DFT results

Task: estimate the DFT (PBEsol) result for an iodine-on-sulfur substitution in sulvanite-type Cu₃S₄Ta in P4̄3m, cubic (1 in 16) (remark: doubtful).
Answer: relative change in mean atomic volume 1.673 %

Q: What does DFT (PBE) give for a chromium-on-iron substitution in CoFe₂Zn in P4/mmm, tetragonal (25% Cr) (remark: doubtful)?
A: The relative change in mean atomic volume is -0.555 %.

Task: estimate the DFT (r2SCAN) result for a tantalum-on-niobium substitution (site 5 of 8) in CNNb₂ in Pm, monoclinic (1 in 16).
Answer: relative change in mean atomic volume -0.164 %

Task: estimate the DFT (r2SCAN) result for a silver-on-lithium substitution in Li₃NbS₄ in P4̄3m, cubic (1 in 12) (remark: doubtful).
Answer: relative change in mean atomic volume -0.299 %

Task: estimate the r²SCAN+rVV10 result for a chlorine-on-selenium substitution (next to 3 Sc) in Ge₂SbScSe₅ in P3m1, trigonal (20% Cl) (remark: doubtful: two programs disagree under rev-vdW-DF2).
Answer: relative change in mean atomic volume 7.763 %

Q: What does DFT (r2SCAN) give for cadmium on a lattice site in hcp Zn in P6₃/mmc, hexagonal (1 in 36) (remark: doubtful: the k-mesh, or the interpolation on it, may be too coarse)?
A: The relative change in mean atomic volume is -2.264 %.

Q: What does rev-vdW-DF2 give for an arsenic-on-tellurium substitution (next to 3 Nb) in HfNbTe₄ in P6̄m2, hexagonal (25% As) (remark: doubtful)?
A: The relative change in mean atomic volume is -1.949 %.

Task: estimate the DFT (PBE) result for a vanadium-on-tungsten substitution in α-O₃W in P4/ncc, tetragonal (25% V) (remark: doubtful).
Answer: relative change in mean atomic volume -1.597 %

Q: What does DFT (PBEsol) give for Hg substituting for Na (site 1 of 2) in Na4LiF5 in R-3m (1 in 12) (remark: doubtful)?
A: The relative change in mean atomic volume is 3.940 %.

Q: What does DFT (PBEsol) give for a boron-on-silicon substitution (site 2 of 2) in GeO₈Si₃ in C2, monoclinic (1 in 6) (remark: doubtful)?
A: The relative change in mean atomic volume is -5.420 %.

Q: What does DFT (PBEsol) give for Ga substituting for Ge in alpha-cristobalite GeO2 in P41212 (25% Ga) (remark: doubtful)?
A: The relative change in mean atomic volume is 2.119 %.

Q: What does DFT (PBE) give for Ge substituting for Si in CaCu2Si2 in I4/mmm (25% Ge) (remark: doubtful)?
A: The relative change in mean atomic volume is 2.026 %.

Q: What does DFT (r2SCAN) give for Au substituting for Pt in C15 CaPt2 in Fd-3m (25% Au) (remark: doubtful)?
A: The relative change in mean atomic volume is 2.971 %.

Q: What does DFT (LDA) give for Sb substituting for Ge in Si3CGe2 in I-4m2 (25% Sb) (remark: doubtful)?
A: The relative change in mean atomic volume is 4.567 %.

Q: What does r²SCAN+rVV10 give for an aluminum-on-germanium substitution (site 4 of 4) in Ge₄SSe₃ in Pm, monoclinic (25% Al) (remark: doubtful: two programs disagree under rev-vdW-DF2)?
A: The relative change in mean atomic volume is -1.475 %.

Q: What does DFT (PBEsol) give for Ge substituting for As in LiFeAs in P4/nmm (1 in 8) (remark: doubtful)?
A: The relative change in mean atomic volume is 0.191 %.

Task: estimate the DFT (PBEsol) result for Pb substituting for Ga in Cu2InGaSe4 in I-4 (1 in 4) (remark: doubtful).
Answer: relative change in mean atomic volume 2.885 %

Q: What does DFT (PBE) give for In substituting for Si (next to 1 Co and 3 Ni) in Co2NiSi6 in P-3m1 (16.7% In)?
A: The relative change in mean atomic volume is 10.60 %.

Task: estimate the DFT (PBE) result for a lead-on-aluminum substitution in AlAsTe₂Zr₂ in P4̄m2, tetragonal (1 in 4) (remark: doubtful).
Answer: relative change in mean atomic volume -1.166 %

Task: estimate the DFT (r2SCAN) result for a nitrogen-on-oxygen substitution (3-fold site) in CrNa₂O₄ in Cmcm, orthorhombic (12.5% N) (remark: doubtful).
Answer: relative change in mean atomic volume 1.435 %

Q: What does DFT (r2SCAN) give for a fluorine-on-oxygen substitution (1-fold site) in O₆PbSnTi₂ in P4mm, tetragonal (16.7% F) (remark: doubtful)?
A: The relative change in mean atomic volume is -0.169 %.